First-principles data

At the LAK with a full core hole on r²SCAN geometries level, an O atom (neighbours In at 2.05 Å (which has 5 O), Zn at 2.09 Å (5 O), In at 2.11 Å (5 O), In at 2.45 Å (6 O)) in a-InGaZnO$_{4}$ obtained at a quenching rate of 270 K ps⁻¹ (quenched, defect-free, sample ID 6, 1 eV broadening applied, energy calibrant: measured ZnO peak) (remark: not checked against measurements; a learned potential made the glass) shows a peak cross-section of the O K-edge absorption (1st of 3 peaks) of 0.85 Mb, a peak cross-section of the O K-edge absorption (2nd of 3 peaks) of 0.81 Mb and a peak cross-section of the O K-edge absorption (3rd of 3 peaks) of 0.74 Mb. At the r²SCAN with a full core hole level, an O atom (neighbours Zn at 1.99 Å (which has 4 O), In at 2.13 Å (5 O), In at 2.14 Å (5 O), In at 2.15 Å (5 O); 2.81 Å from the defect) at an O vacancy (charge +2; the missing O was bonded to 3 In and 1 Zn; nearest metals In at 2.0 Å, Zn at 2.2 Å, In at 2.4 Å, In at 2.5 Å and In at 3.5 Å) in amorphous ternary oxide containing indium and zinc in a mole ratio of 1 to 1 (1 eV line broadening, absolute energy scale set by the measured peak of ZnO) (remark: not checked against measurements; a learned potential made the glass) shows a peak cross-section of the O K-edge absorption (1st of 2 peaks) of 1.03 Mb and a peak cross-section of the O K-edge absorption (2nd of 2 peaks) of 1.00 Mb. At the LAK with a full core hole on r²SCAN geometries level, the mean spectrum of 56 random O atoms in amorphous ternary oxide containing indium and zinc in a mole ratio of 1 to 2 (no defects, spectrum broadened by 1 eV and calibrated in energy to the experimental ZnO peak) (remark: not checked against measurements; a learned potential made the glass) shows a peak cross-section of the O K-edge absorption (the only peak) of 0.91 Mb. At the r²SCAN with half a core hole level, an O atom (neighbours Ga at 1.82 Å (which has 4 O), Zn at 2.05 Å (4 O), Zn at 2.12 Å (5 O), In at 2.18 Å (5 O); 2.57 Å from the defect) at an O vacancy (charge 0; the missing O was bonded to 2 In and 1 Ga; nearest metals In at 1.7 Å, In at 1.8 Å, Ga at 2.4 Å, In at 3.0 Å and Ga at 3.4 Å) in non-crystalline In–Ga–Zn oxide with [In]:[Ga]:[Zn] = 3:2:1 (1 eV line broadening, absolute energy scale set by the measured peak of ZnO) (remark: not checked against measurements; a learned potential made the glass) shows a peak cross-section of the O K-edge absorption (1st of 2 peaks) of 1.21 Mb and a peak cross-section of the O K-edge absorption (2nd of 2 peaks) of 0.43 Mb. At the r²SCAN with half a core hole level, an O atom (neighbours Zn at 1.96 Å (which has 4 O), In at 2.07 Å (5 O), In at 2.16 Å (5 O), In at 2.37 Å (6 O)) in non-crystalline In–Ga–Zn oxide with [In]:[Ga]:[Zn] = 2:1:3 (quenched, defect-free, sample ID 6, 1 eV broadening applied, energy calibrant: measured ZnO peak) (remark: not checked against measurements; a learned potential made the glass) shows a peak cross-section of the O K-edge absorption (1st of 3 peaks) of 0.89 Mb, a peak cross-section of the O K-edge absorption (2nd of 3 peaks) of 0.81 Mb and a peak cross-section of the O K-edge absorption (3rd of 3 peaks) of 0.97 Mb. At the r²SCAN with a full core hole level, an O atom (neighbours Ga at 1.85 Å (which has 4 O), Ga at 1.88 Å (5 O), Zn at 1.95 Å (4 O)) in amorphous ternary oxide containing gallium and zinc in a mole ratio of 1 to 1 (quenched, defect-free, sample ID 1, 1 eV broadening applied, energy calibrant: measured ZnO peak) (remark: not checked against measurements; a learned potential made the glass) shows a peak cross-section of the O K-edge absorption (1st of 3 peaks) of 1.04 Mb, a peak cross-section of the O K-edge absorption (2nd of 3 peaks) of 1.29 Mb and a peak cross-section of the O K-edge absorption (3rd of 3 peaks) of 0.74 Mb. According to r²SCAN with half a core hole, an O atom (neighbours In at 2.08 Å (which has 6 O), In at 2.09 Å (5 O), In at 2.12 Å (6 O), In at 2.53 Å (7 O)) in amorphous ternary oxide containing indium and zinc in a mole ratio of 5 to 1 (quenched, defect-free, sample ID 6, 1 eV broadening applied, energy calibrant: measured ZnO peak) (remark: not checked against measurements; a learned potential made the glass) has a peak cross-section of the O K-edge absorption (1st of 2 peaks) of 1.00 Mb and a peak cross-section of the O K-edge absorption (2nd of 2 peaks) of 0.94 Mb. According to r²SCAN with a full core hole, an O atom (neighbours Ga at 1.88 Å (which has 5 O), In at 2.06 Å (6 O), In at 2.17 Å (6 O); 3.12 Å from the defect) at an O vacancy (charge 0; the missing O was bonded to 3 Ga; nearest metals Ga at 1.5 Å, Ga at 1.5 Å, Ga at 2.4 Å, Ga at 3.0 Å and Ga at 3.0 Å) in amorphous ternary oxide containing indium and gallium in a mole ratio of 1 to 2 (1 eV line broadening, absolute energy scale set by the measured peak of ZnO) (remark: not checked against measurements; a learned potential made the glass) has a peak cross-section of the O K-edge absorption (1st of 5 peaks) of 0.81 Mb, a peak cross-section of the O K-edge absorption (2nd of 5 peaks) of 0.89 Mb, a peak cross-section of the O K-edge absorption (3rd of 5 peaks) of 0.77 Mb, a peak cross-section of the O K-edge absorption (4th of 5 peaks) of 0.59 Mb and a peak cross-section of the O K-edge absorption (5th of 5 peaks) of 0.53 Mb. According to LAK with a full core hole on r²SCAN geometries, an O atom (neighbours Ga at 1.86 Å (which has 4 O), Ga at 1.86 Å (4 O), Ga at 2.04 Å (5 O)) in amorphous ternary oxide containing gallium and zinc in a mole ratio of 2 to 1 (quenched, defect-free, sample ID 7, 1 eV broadening applied, energy calibrant: measured ZnO peak) (remark: not checked against measurements; a learned potential made the glass) has a peak cross-section of the O K-edge absorption (the only peak) of 1.19 Mb. At the r²SCAN with a full core hole level, an O atom (of a hydroxyl; neighbours Ga at 1.93 Å (which has 5 O), Ga at 1.94 Å (4 O); H at 0.970 Å; 0.97 Å from the defect) at interstitial H (charge +1; as a hydroxyl; nearest metals Ga at 2.5 Å, Ga at 2.5 Å, Zn at 2.9 Å, In at 3.0 Å and In at 3.9 Å) in amorphous In-Ga-Zn oxide (In:Ga:Zn = 1:2:1) (1 eV broadening, energy scale calibrated to ZnO's measured peak) (remark: not checked against measurements; a learned potential made the glass) shows a peak cross-section of the O K-edge absorption (1st of 2 peaks) of 1.39 Mb and a peak cross-section of the O K-edge absorption (2nd of 2 peaks) of 1.46 Mb. At the r²SCAN with half a core hole level, an O atom (of a hydroxyl; neighbours Zn at 2.02 Å (which has 4 O), Ga at 2.03 Å (5 O), In at 2.30 Å (6 O); H at 0.971 Å; 0.97 Å from the defect) at interstitial H (charge +1; as a hydroxyl; nearest metals Ga at 2.4 Å, In at 2.5 Å, Ga at 2.5 Å, Zn at 2.6 Å and Ga at 2.9 Å) in non-crystalline In–Ga–Zn oxide with [In]:[Ga]:[Zn] = 2:2:1 (1 eV line broadening, absolute energy scale set by the measured peak of ZnO) (remark: not checked against measurements; a learned potential made the glass) shows a peak cross-section of the O K-edge absorption (1st of 4 peaks) of 1.66 Mb, a peak cross-section of the O K-edge absorption (2nd of 4 peaks) of 1.10 Mb, a peak cross-section of the O K-edge absorption (3rd of 4 peaks) of 0.53 Mb and a peak cross-section of the O K-edge absorption (4th of 4 peaks) of 0.52 Mb. At the r²SCAN with half a core hole level, an O atom (neighbours Ga at 1.82 Å (which has 4 O), Ga at 1.85 Å (4 O), Zn at 2.05 Å (5 O)) in amorphous ternary oxide containing gallium and zinc in a mole ratio of 5 to 1 (quenched, defect-free, sample ID 2, 1 eV broadening applied, energy calibrant: measured ZnO peak) (remark: not checked against measurements; a learned potential made the glass) shows a peak cross-section of the O K-edge absorption (1st of 2 peaks) of 1.55 Mb and a peak cross-section of the O K-edge absorption (2nd of 2 peaks) of 0.55 Mb. At the LAK with a full core hole on r²SCAN geometries level, an O atom (neighbours Zn at 1.92 Å (which has 4 O), In at 2.07 Å (5 O), In at 2.10 Å (6 O), In at 2.42 Å (6 O); 1.86 Å from the defect) at an O vacancy (charge +2; the missing O was bonded to 3 In and 1 Zn; nearest metals Zn at 1.9 Å, In at 2.3 Å, In at 2.6 Å, In at 2.7 Å and In at 3.2 Å) in amorphous ternary oxide containing indium and zinc in a mole ratio of 2 to 1 (1 eV line broadening, absolute energy scale set by the measured peak of ZnO) (remark: not checked against measurements; a learned potential made the glass) shows a peak cross-section of the O K-edge absorption (1st of 3 peaks) of 1.16 Mb, a peak cross-section of the O K-edge absorption (2nd of 3 peaks) of 0.62 Mb and a peak cross-section of the O K-edge absorption (3rd of 3 peaks) of 0.42 Mb. According to r²SCAN with a full core hole, an O atom (of a hydroxyl; neighbours Zn at 1.93 Å (which has 4 O), Zn at 2.01 Å (4 O); H at 0.970 Å; 0.97 Å from the defect) at interstitial H (charge +1; as a hydroxyl; nearest metals Zn at 2.5 Å, Zn at 2.7 Å, Zn at 2.8 Å, Ga at 2.8 Å and Ga at 3.1 Å) in amorphous ternary oxide containing gallium and zinc in a mole ratio of 1 to 2 (1 eV line broadening, absolute energy scale set by the measured peak of ZnO) (remark: not checked against measurements; a learned potential made the glass; includes a lasting rearrangement of the glass) has a peak cross-section of the O K-edge absorption (1st of 2 peaks) of 1.27 Mb and a peak cross-section of the O K-edge absorption (2nd of 2 peaks) of 0.42 Mb. According to r²SCAN with a full core hole, an O atom (neighbours Zn at 1.89 Å (which has 4 O), Zn at 1.94 Å (4 O), Zn at 1.95 Å (4 O)) in non-crystalline In–Ga–Zn oxide with [In]:[Ga]:[Zn] = 1:1:4 (quenched, defect-free, sample ID 6, 1 eV broadening applied, energy calibrant: measured ZnO peak) (remark: not checked against measurements; a learned potential made the glass) has a peak cross-section of the O K-edge absorption (1st of 4 peaks) of 1.11 Mb, a peak cross-section of the O K-edge absorption (2nd of 4 peaks) of 0.76 Mb, a peak cross-section of the O K-edge absorption (3rd of 4 peaks) of 0.51 Mb and a peak cross-section of the O K-edge absorption (4th of 4 peaks) of 0.46 Mb. At the r²SCAN with a full core hole level, an O atom (neighbours Ga at 1.91 Å (which has 5 O), In at 2.09 Å (6 O), In at 2.11 Å (5 O)) in amorphous ternary oxide containing indium and gallium in a mole ratio of 1 to 1 (quenched, defect-free, sample ID 5, 1 eV broadening applied, energy calibrant: measured ZnO peak) (remark: not checked against measurements; a learned potential made the glass) shows a peak cross-section of the O K-edge absorption (1st of 2 peaks) of 1.09 Mb and a peak cross-section of the O K-edge absorption (2nd of 2 peaks) of 0.91 Mb.